DFT results

B-site Si at the 30° As-core Shockley partial in boron arsenide (space group F$\bar{4}$3m) (Burgers vector 1/6⟨112⟩, line along ⟨110⟩, glide plane (111), core structure: glide set, with its core atoms paired along the line, one defect per 13.5 Å of line) was studied in r2SCAN meta-GGA, where its distance between silicon and its closest atom in the bulk, charge +1 equals 2.28 angstrom and its net charge on the silicon atom from Löwdin population analysis, for the bulk defect with total charge +1 equals 0.28 e.
A nearest-neighbor Si$_{\mathrm{Y}}$–Ge$_{\mathrm{Y}}$ pair in C-type yttria (charge +1, spin 1/2, on the Y site with 6 O at a mean 2.28 Å and the Y site with 6 O at a mean 2.28 Å, about C1 symmetry, nucleus: O with 1 Ge at 1.82 Å and 2 Y at 2.24 to 2.30 Å, 1.82 Å from the atom with the most spin) was studied in HSE06 hybrid DFT (remark: this charge is never the stable one), where its smallest-magnitude principal value of the ¹⁷O hyperfine tensor equals -30.5 MHz, its oxygen-17 hyperfine interaction tensor eigenvalue with the middle absolute value equals -30.6 MHz, its principal component of A(¹⁷O) with the largest absolute value equals -76.6 MHz and its core correction A$_{1c}$ to the ¹⁷O Fermi-contact hyperfine coupling equals 11.9 MHz.
Within DFT (PBEsol), the band of the Si-O stretch of OH bonded to Si and Zn (one mode per cell) at the reacting site before the step Zn-O-H* + HfCl4 → Zn-O-HfCl3* + HCl (earlier: ZnMe2 binds at O-H and loses Me as CH4, then H2O replaces the grafted group's Me with OH, releasing CH4) on OH-terminated α-cristobalite SiO$_{2}$(101) with 4.9 single Si-OH groups per nm² (1.6 nm² surface cell) is found to have an average length of the bonds undergoing the stretching vibration of 1.670 angstrom.
Within r2SCAN meta-GGA, the oxygen vacancy near the interface between Al$_{2}$O$_{3}$ and In-terminated InAs(001) (0.4 Å into the amorphous Al2O3 from interface 1, the upper cation-terminated (001) face of InAs against Al2O3, total charge 0, reaction: the O vacancy + H2 → 2 H on its cations) (remark: one path at one site in one model; the H2 is bound to the site; an end point may not be fully relaxed; may include a change elsewhere in the stack; the path dips below its start; the reactants have a lower arrangement; only H's modes are counted, with one too many at the saddle; not checked against measurements) is found to have a ΔZPE of the forward barrier for H of -0.090 eV, a change in forward barrier height due to zero-point energy, deuterated of -0.064 eV, a zero-point vibrational energy correction to the reverse activation barrier, ordinary hydrogen (¹H) of 0.001 eV, a ZPVE correction to the reverse reaction barrier with D of 0.000 eV, a ZPE correction to the reaction energy (H) of -0.090 eV and a ZPE correction to the reaction energy (D) of -0.064 eV.
Within r2SCAN+rVV10, an N atom (in C6H18HfN3; bonded to 2 C and Hf; one of 2 alike) of the adsorbed product of the step O-H* + Hf(NMe2)4 → O-Hf(NMe2)3* + HNMe2 on hydroxylated (001) face of monoclinic-phase ZrO$_{2}$ bearing 7.5 bridging OH groups per square nanometer (surface concentration Γ = 0.93 nm⁻²) (remark: the product may have lower forms) is found to have a shortest N–C bond length of 1.44 angstrom, a longest N-C bond distance of 1.45 angstrom, a bond length d(N-Hf) of 2.08 angstrom and a vertical offset Δz from the highest non-H atom of the pre-adsorption surface of 2.6 angstrom.
an As vacancy near the heterointerface of In$_{0.5}$Ga$_{0.5}$As grown pseudomorphically on InP(001) (0.8 Å from interface 1 on the In$_{0.5}$Ga$_{0.5}$As side, at a site with 1 Ga and 3 In nearest neighbours) was studied in TASK (remark: one site in one model; one charge is only metastable; the same calculation in HSE06 missed its lab check), where its Fermi level position above the In$_{0.5}$Ga$_{0.5}$As VBM where the stable charge state changes between +3 and +2 equals -0.29 eV, its Fermi level position above the In$_{0.5}$Ga$_{0.5}$As VBM where the stable charge state changes between +3 and +1 equals -0.51 eV and its Fermi level position above the In$_{0.5}$Ga$_{0.5}$As VBM where the stable charge state changes between +2 and +1 equals -0.73 eV.
Within r2SCAN+rVV10, the reaction O-InMe2* + OH → O-InMe(OH)* + Me (ligand's substitution by a radical; following O-H* + InMe3 → O-InMe2* + CH4; the grafted In is bonded to one O and one OH of the surface) on hydroxylated bixbyite In$_{2}$O$_{3}$(111), OH_br density = 3.4 nm⁻² (br = bridging) (1.78 nm² supercell) is found to have a zero-point vibrational contribution to the energy of the activated complex, relative to the separated reactants of 0.05 eV.
An Al atom (in C4H10AlO; bonded to O and C, and to Si of the surface) of the adsorbed product of the step Si-H* + AlMe2(OiPr) → Si-AlMe(OiPr)* + CH4 on (100)-oriented Si$_{0.5}$Ge$_{0.5}$ in the 2×1 dimer reconstruction with one chemisorbed H at every dimer atom (surface concentration Γ = 0.82 nm⁻²) was studied in HSE06 ΔSCF on r2SCAN+rVV10 geometries (remark: not checked against measurements; one random arrangement of the alloy; the product may have lower forms), where its shift in aluminum 2p3/2 binding energy from that of aluminum bonded to O and 2 C in dimethylaluminium isopropoxide vapour equals -1.32 eV.
Within harmonic transition-state theory on optB88-vdW//rev-vdW-DF2, the reaction MoOF4* → MoF4* + O* on Mo(110) precovered with 10.7 F per nm² (1.12 nm² cell) (remark: the same calculation in rev-vdW-DF2 missed its lab check on clean surfaces' barriers; the layer has a lower arrangement that the search missed; the layer rearranges into a higher form than its reference, and a lower one may exist; the barrier may be far too high, as the top wasn't joined to the reactant; no saddle, as the path falls straight to the products; may be too fast, as any rise to the separated fragments isn't counted) is found to have a common logarithm of the reaction probability per surface collision from the gas phase at 300 °C, layer blocking not included of 0.0.
an extra Mo atom in amorphous GeSe (charge +4, Fermi level at mid-gap, mean over cells' lowest sites) was studied in DD-PBE0 on r2SCAN geometries (remark: not checked against measurements; a learned potential made the glass; charge or spin leaves the guest in some cells), where its solution energy relative to a free molybdenum atom equals -4.05 eV.
PH3 adsorbed on Si-terminated hexagonal MoSi2(10-11) was studied in rev-vdW-DF2 (remark: this method missed its lab check), where its E$_{ads}$ (negative if bound) equals -1.01 eV.
A nearest-neighbor N$_{\mathrm{i}}$–B$_{\mathrm{Al}}$ pair in w-aluminum nitride (charge +2, spin 1/2, about Cs symmetry, nucleus: Al with 4 N at 1.85 to 1.94 Å, 2.74 Å from the atom with the most spin, mean of 2 alike) was studied in PBEsol on HSE06 geometries (remark: the isotropic part lacks core polarization), where its isotropic hyperfine parameter a for ²⁷Al equals 44.0 MHz and its axial part b of the aluminum-27 hyperfine interaction (A∥ = A$_{iso}$ + 2b) equals 4.13 MHz.